A 2D sheet of BiSbTe3 was studied in r2SCAN+rVV10, where its directionally averaged hole effective mass (harmonic mean) equals 0.462 m0.